Within hybrid DFT (HSE06), Li3AgI4 (Pc) is found to have a theoretical density of 3.926 g/cm3, an average distance from each atom to its closest neighbor of 2.781 Å, a unit-cell edge length a of 7.902 Å, a b lattice parameter of 9.127 Å, a lattice parameter c of 7.919 Å and a lattice parameter β (conventional cell) of 109.5 degrees.
Sr2Rh2GeSi (P4mm) (-2% biaxial strain in the (001) plane) was studied in PET-OMat-S (machine-learned potential), where its elastic strain energy equals 7.533 meV/atom and its ⟨σ_∥⟩ (tension positive) equals -2.368 GPa.
Within DFT (r2SCAN), Ni3Pt5Si4 (I-42m) (I-42m order with 58% unlike pairs) is found to have a theoretical density of 12.24 g/cm3, an average distance from each atom to its closest neighbor of 2.374 Å, a unit-cell edge length a of 5.573 Å and a lattice parameter c of 11.04 Å.
LaIrC2 (P41, #76) was studied in DFT-PBEsol, where its cell volume per atom equals 14.9 Å3/atom.
Within LAK, rutile NbO2 (P42/mnm, #136) is found to have a DOS near E_F (about ±0.2 eV) of 0.441 states/eV per atom.
Within SG4, BaRh3Ni2 (P6/mmm) is found to have a DOS near E_F (about ±0.2 eV) of 1.260 states/eV per atom.
Within DFT (r2SCAN), Y3IrAl3SnGe (P-6, #174) (+1.5% uniaxial strain along [11-20]) is found to have a lattice parameter c of 4.246 Å, a theoretical density of 6.450 g/cm3, an average distance from each atom to its closest neighbor of 2.771 Å, a minimum first-shell coordination distance d_min of Ge of 2.814 Å, a longest center-to-vertex distance in the Ge coordination polyhedron of 2.997 Å and a mean ε_trans of -0.336 %.
Within hybrid DFT (HSE06), Pd3Ni3Ag2AuGa6 (R3, #146) is found to have a cell volume per atom of 15.6 Å3/atom.